Calculated properties

With r2SCAN meta-GGA, we obtain for Cd₂Si₂AsP₃ (C2) a cell volume per atom of 21.9 Å³ per atom.